Simulation summary

We ran HSE03 on the (110) strontium pyroniobate surface in C2/m (11.2 Å thick) and found that its theoretical lowest direct band-gap energy E_dir is 5.436 eV. In experiments on bulk Sr2Nb2O7 (layered perovskite, Cmc21), the band gap is 3.9 eV.
We ran rSCAN on a neutral W-on-Mo antisite in Zr2WMo3 in R-3m (24-atom cell, from the pure elements) and found that its E_f is 0.0 eV.
We ran PET-MAD-S 1.6 (machine-learned potential) on As substituting for Sn (8-fold site) in BaPtSn3 in I4mm (1 in 15) and found that its energy of substitution is 0.1 eV.
We ran r²SCAN on the (10-10) La2Pd3Zn6 surface in P-62m (19.8 Å thick) and found that its density of states within about 0.2 eV of the Fermi energy is 0.480 states/eV per atom.
When Au3Bi2Mg8 in Cmmm is calculated with r²SCAN, the a-axis lattice constant is 9.051 Å, the lattice parameter b is 14.60 Å, the lattice constant c is 4.529 Å, the crystal density is 6.677 g/cc, the ⟨d_NN⟩ is 2.815 Å and the minimum interatomic distance is 2.781 Å.
When the neutral Ba vacancy (VBa) (6-fold site) in Ag2Ba4Mg in P6_3/mmc (42-atom simulation cell) is calculated with r²SCAN, the mean outward displacement of first-shell atoms from the defect site is 0.666 Å and the maximum displacement of a host atom from its unrelaxed position is 0.692 Å.
When Cu3Pd5 in Cmmm is calculated with r²SCAN, the a-axis lattice constant is 7.403 Å, the lattice parameter b is 7.732 Å and the lattice constant c is 3.837 Å.
We ran PBE0 on Ba3CrO5 in I4/mcm and found that its theoretical largest energy gap near the Fermi level is 3.652 eV, its theoretical HOMO-LUMO gap is 3.652 eV and its maximum site-projected spin moment is 1.620 μ_B.
When Cd on the Al site (CdAl) in AlCoIrTa in R3m (1/8 substitution) is calculated with HSE (remark: doubtful: it includes the strain energy of another functional's geometry), the energy of substitution is 2.8 eV.
When Sb on the Fe site (SbFe) in FePt3 in P4/mmm (1/8 substitution) is calculated with r²SCAN, the density of states within about 0.4 eV of the Fermi energy is 0.694 states/eV per atom, the spin polarization near the Fermi level is -3.08 %, the total spin magnetic moment of the cell is 5.508 μ_B and the maximum site-projected spin moment is 3.645 μ_B.
We ran r²SCAN on NbO8Sr3Ta in R3m and found that its median optical transition energy is 9.127 eV.
When Fe on the vanadium site (Fe_V) in Pt2S6V in P-3m1 (1/4 substitution) is calculated with HSE, the density of states within about 0.4 eV of the Fermi energy is 0.132 states/eV per atom, the spin polarization near the Fermi level is 45.31 %, the total spin magnetic moment of the cell is 7.544 μ_B and the maximum site-projected spin moment is 3.700 μ_B.
We ran GGA-PBEsol on CaIn2O4 in Cmcm and found that its electron band mass is 0.24 m₀.
When Sc on the Sn site (ScSn) in 4H-tin(IV) sulfide in P6_3mc (1/8 substitution) is calculated with r2SCAN+D3(BJ), the a-axis lattice constant is 3.682 Å, the lattice constant c is 11.47 Å, the average distance from the impurity site to the 6 nearest atoms is 2.574 Å and the relative change in mean atomic volume is -2.511 %.
When neutral interstitial Al (Al_i) in AlPd3Si4Sr2 in P-4m2 (30-atom simulation cell) is calculated with GGA-PBEsol, the density of states within about 0.4 eV of the Fermi energy is 0.331 states/eV per atom.
We ran HSE on Cl on the N site (ClN) in NOY2 in R-3m (1/7 substitution) and found that its density of states within about 0.4 eV of the Fermi energy is 0.216 states/eV per atom.
We ran r²SCAN on Ag3Au2In16Ni3 in I222 and found that its theoretical VBM–CBM gap is 0.0 eV.
When AsGa2InSb2 in Imm2 is calculated with PET-OMat-S (machine-learned potential), the K_0 is 45 GPa.
We ran PET-OMat-S (machine-learned potential) on LaNiAl4Ge2 in R-3m and found that its ΔH_f is -0.5 eV/atom.
We ran HSE on the (11-20) Au2SbSn surface in R3m (4.1 Å thick) (remark: doubtful: it includes the strain energy of another functional's geometry) and found that its surface energy σ is 0.4 J/m².
When the (001) Br5K2Sb surface in C2 (15.7 Å thick) is calculated with HSE (remark: doubtful: it includes the strain energy of another functional's geometry), the surface energy σ is 0.1 J/m².
We ran BEEF-vdW on CaFe3LaO9Sr in P3m1 and found that its density of states within about 0.4 eV of the Fermi energy is 0.346 states/eV per atom, its spin polarization near the Fermi level is -47.04 % and its maximum site-projected spin moment is 2.868 μ_B.
When Au substituting for Ru in Nb6RuIn in Pm-3 (1 in 4) is calculated with HSE, the density of states within about 0.4 eV of the Fermi energy is 0.689 states/eV per atom.
We ran r²SCAN on GaMgPd4Y6 in I4/mmm and found that its theoretical VBM–CBM gap is 0.0 eV.
We ran HSE on V3W5 in Im-3m and found that its density of states within about 0.4 eV of the Fermi energy is 0.511 states/eV per atom.
When Au substituting for Ge in Hf3Ge2 in P4/mbm (1 in 12) is calculated with DFT-LDA, the density of states within about 0.4 eV of the Fermi energy is 0.710 states/eV per atom.
We ran optPBE-vdW on the (11-20) AgCu2In2Ni surface in P3m1 (4.4 Å thick) and found that its workfunction is 4.4 eV.
We ran mTASK on the (11-20) surface of ZnAlPS in R3m (13.4 Å film) and found that its EA is 3.1 eV.
We ran r2SCAN+SOC on the (010) Ga3PdSn surface in P2_1/m (5.8 Å thick) (remark: doubtful: it includes the strain energy of another functional's geometry) and found that its surface energy σ is 0.7 J/m².
We ran r²SCAN on the (100) Cd2GeP4Sn surface in I-4 (14.5 Å thick) and found that its valence band maximum below the vacuum level is 5.1 eV.
When the (110) surface of TiPdZnAl in F-43m (6.5 Å film) is calculated with r2SCAN+SOC, the workfunction is 4.5 eV.
We ran GGA-PBEsol on a neutral H interstitial in HfZrMoZn in F-43m (32-atom cell, from the pure elements) and found that its E_f is -0.4 eV.